Calculated properties

Calculations on the gas-phase ion-pair formation e⁻ + Cr(C2Me2)(CO)4 → Cr(C2Me2)(CO)3⁻ + CO⁺ + e⁻ (C2Me2: 2-butyne) with ωB97M-V//ωB97X-D3(BJ) (remark: not checked against measurements) yield an Eth (thermochemical, 0 K) of 14.12 eV. Calculations on the gas-phase dissociative electron attachment e⁻ + TaCl3(OMe) → TaCl3 + OCH3⁻ with CCSD(T)//ωB97X-D3(BJ) (remark: not checked against measurements; a ground state's spin is unsure) yield an Eth (thermochemical, 0 K) of 2.98 eV. Calculations on gas-phase ion-pair production with cation rearrangement (e⁻ + TeCl(NiPr2) → TeCl⁻ + NiPr2⁺ + e⁻) with CCSD(T)//ωB97X-D3(BJ) (remark: not checked against measurements) yield an Eth (thermochemical, 0 K) of 4.40 eV. With CCSD(T)//ωB97X-D3(BJ), we obtain for the gas-phase dissociative electron attachment e⁻ + Te(NEtMe)2 → Te(NEtMe) + NEtMe⁻ (remark: not checked against measurements) an Eth (thermochemical, 0 K) of 1.20 eV. Calculations on the gas-phase dissociative electron attachment e⁻ + SiF3(OSiMe3) → SiF2(OSiMe3)⁻ + F with CCSD(T)//ωB97X-D3(BJ) (remark: not checked against measurements) yield an Eth (thermochemical, 0 K) of 5.03 eV. With r2SCAN-D4//ωB97X-D3(BJ), we obtain for the gas-phase dissociative ionization e⁻ + BH(NMe2)2 → BH(NMe2) + NMe2⁺ (rearranged) + 2 e⁻ (remark: not checked against measurements) an Eth (thermochemical, 0 K) of 10.41 eV. Calculations on the gas-phase dissociative ionization e⁻ + LaH(NEtMe)2 → La(NEtMe)2 + H⁺ + 2 e⁻ with r2SCAN-D4//ωB97X-D3(BJ) (remark: not checked against measurements) yield an Eth (thermochemical, 0 K) of 16.46 eV. With r2SCAN-D4//ωB97X-D3(BJ), we obtain for the gas-phase dissociative ionization e⁻ + CoCp(CO)(py) → CoCp(CO)⁺ + pyridine + 2 e⁻ (py: pyridine) (remark: not checked against measurements; a ground state's spin is unsure) an Eth (thermochemical, 0 K) of 8.24 eV. With CCSD(T)//ωB97X-D3(BJ), we obtain for the gas-phase dissociative electron attachment e⁻ + HNsBu2 → CH3CH2CH(CH3)NH⁻ + CH3CHCH2CH3 (parent molecule: di-sec-butylamine) (remark: not checked against measurements) an Eth (thermochemical, 0 K) of 2.64 eV. With CCSD(T)//ωB97X-D3(BJ), we obtain for the gas-phase reaction e + W(CO)4 → CO⁺ + W(CO)3 + 2e (remark: not checked against measurements) an Eth (thermochemical, 0 K) of 15.78 eV. Calculations on the gas-phase dissociative electron attachment e⁻ + BMe2(NiPr2) → BMe2⁻ + NiPr2 with r2SCAN-D4//ωB97X-D3(BJ) (remark: not checked against measurements) yield an Eth (thermochemical, 0 K) of 4.83 eV. Calculations on the gas-phase dissociative ionization e⁻ + SnCl2(OEt) → SnCl2 + OEt⁺ (rearranged) + 2 e⁻ with CCSD(T)//ωB97X-D3(BJ) (remark: not checked against measurements) yield an Eth (thermochemical, 0 K) of 7.69 eV. Calculations on the gas-phase dissociative electron attachment e⁻ + CoCp(C4H6) → CoCp⁻ + 1,3-C4H6 (ligand: butadiene) with r2SCAN-D4//ωB97X-D3(BJ) (remark: not checked against measurements; a structure keeps a stray imaginary mode) yield an Eth (thermochemical, 0 K) of 2.14 eV. With r2SCAN-D4//ωB97X-D3(BJ), we obtain for the gas-phase dissociative ionization e⁻ + Ti(tBu)(OMe)3 → Ti(tBu)(OMe)2 + OCH3⁺ (rearranged) + 2 e⁻ (remark: not checked against measurements) an Eth (thermochemical, 0 K) of 11.91 eV. Calculations on the gas-phase dissociative ionization e⁻ + AlMe(SMe) → AlMe + SMe⁺ (rearranged) + 2 e⁻ with r2SCAN-D4//ωB97X-D3(BJ) (remark: not checked against measurements) yield an Eth (thermochemical, 0 K) of 10.56 eV. With r2SCAN-D4//ωB97X-D3(BJ), we obtain for the gas-phase dissociative ionization e⁻ + CrCp(CO)2(NO) → CrCp(CO)(NO)⁺ + CO + 2 e⁻ (remark: not checked against measurements; the double hybrid and the other functionals disagree; a ground state's spin is unsure) an Eth (thermochemical, 0 K) of 9.27 eV.